Computed values

compound & space group & system & method & remark & result & lab value \\
\hline
orthorhombic KTlCdSnTe$_4$ & I222 & - & r²SCAN & - & hole mass (harmonic mean over directions) 0.666 m_e & - \\
Y2O2BrI & P4mm & sheet, 1 layer & r²SCAN+D3(BJ)-ATM & - & hole mass (harmonic mean over directions) 0.499 m_e & - \\
AgCd2AlS4 & Ama2 & - & HSE & - & hole mass (harmonic mean over directions) 0.502 m_e & - \\
monoclinic RbHgBr$_3$ & C2/m & - & GGA-PBEsol & - & hole mass (harmonic mean over directions) 0.945 m_e; shear modulus (Hill average) 4.31 GPa; Young's modulus (Hill average) 11.23 GPa; Poisson's ratio (Hill average) 0.304; longitudinal speed of sound in a polycrystal 1.778 km/s & - \\
Bi4O4TeS & Cmmm & - & r²SCAN & - & hole mass (harmonic mean over directions) 0.495 m_e; energy of mixing from Bi2O2S and Bi2O2Te in the Pnnm structure 22.20 meV/atom & - \\
CuAgAl2S3Te & P1 & - & r²SCAN & doubtful & hole mass (harmonic mean over directions) 0.632 m_e & - \\
cubic SrCaSn & F$\bar{4}$3m & - & GGA-PBEsol & doubtful & hole mass (harmonic mean over directions) 0.461 m_e & - \\
trigonal CaMg$_2$PBi & P3m1 & - & AM05 & - & hole mass (harmonic mean over directions) 0.195 m_e & - \\
LuH2Br & R-3m & - & BEEF-vdW & - & hole mass (harmonic mean over directions) 0.294 m_e; shear modulus (Hill average) 15.52 GPa; Young's modulus (Hill average) 38.91 GPa; elastic constant C11 116.0 GPa; elastic constant C12 33.62 GPa & - \\
monoclinic ordered Cu$_2$Hf$_{0.5}$Zr$_{0.5}$Se$_3$ & Pm & - & mBEEF & doubtful & hole mass (harmonic mean over directions) 0.793 m_e & - \\
monoclinic ordered Mg$_{0.5}$Cd$_{0.5}$Te$_{0.25}$S$_{0.75}$ & Cm & - & GLLB-SC & doubtful & hole mass (harmonic mean over directions) 0.523 m_e & - \\
monoclinic Cd$_2$Hg$_4$Zn$_6$Te$_5$Se$_7$ & C2 & - & r²SCAN & - & hole mass (harmonic mean over directions) 0.149 m_e; energy of mixing from CdHg2Zn3Se6 and CdHg2Zn3Te6 in the Pmm2 structure 7.164 meV/atom & - \\
rhombohedral RbNbO$_3$ & R3m & - & mBJ & doubtful & hole mass (harmonic mean over directions) 2.268 m_e & - \\
tetragonal MgGa$_2$GeN$_4$ & I$\bar{4}$2m & - & PBEsol+D3 & - & hole mass (harmonic mean over directions) 0.502 m_e & - \\
tetragonal Cs$_2$MgSnTe$_4$ & I$\bar{4}$2m & - & r²SCAN & - & hole mass (harmonic mean over directions) 0.600 m_e & - \\
monoclinic ordered MoSe$_{1.5}$Te$_{0.5}$ & P2/m & - & r²SCAN+D3(BJ) & - & hole mass (harmonic mean over directions) 1.117 m_e & - \\
monoclinic ZnSiP$_2$ & C2 & - & GLLB-SC & - & hole mass (harmonic mean over directions) 0.311 m_e & ZnSiP2 (I-42d): hole mass = 0.4 m_e \\
monoclinic ordered Sb$_2$S$_{0.5}$Te$_{2.5}$ & Cm & - & r²SCAN+D3(BJ) & doubtful: the gap is so narrow that the bands may be inverted & hole mass (harmonic mean over directions) 0.113 m_e & - \\
La3SiC2O9F3 & Amm2 & - & GGA-PBEsol & doubtful & hole mass (harmonic mean over directions) 2.712 m_e & - \\
triclinic C$_3$NH$_5$Br & P$\bar{1}$ & two-dimensional structure, thickness 1 layer & r²SCAN+D3(BJ) & doubtful: two programs disagree under rVV10 & hole mass (harmonic mean over directions) 3.668 m_e & - \\
tetragonal ordered SrHf$_{0.5}$Zr$_{0.5}$O$_3$ & I4/m & - & GGA-PBEsol & doubtful & hole mass (harmonic mean over directions) 2.468 m_e & - \\
tetragonal ordered Cs$_{0.5}$Rb$_{0.5}$CdSb$_{0.25}$As$_{0.75}$ & I4mm & - & r²SCAN & - & hole mass (harmonic mean over directions) 0.424 m_e; shear modulus (Hill average) 12.13 GPa; Young's modulus (Hill average) 30.56 GPa; energy of mixing from CsRbCd2Sb2 and CsRbCd2As2 in the P4mm structure 10.34 meV/atom; Poisson's ratio (Hill average) 0.260; longitudinal speed of sound in a polycrystal 2.660 km/s & - \\
orthorhombic In$_6$TaVO$_8$ & Pmm2 & - & SCAN & - & hole mass (harmonic mean over directions) 0.543 m_e & - \\
trigonal CdZn$_2$Se$_2$Te & P3m1 & - & r²SCAN & - & hole mass (harmonic mean over directions) 0.250 m_e & - \\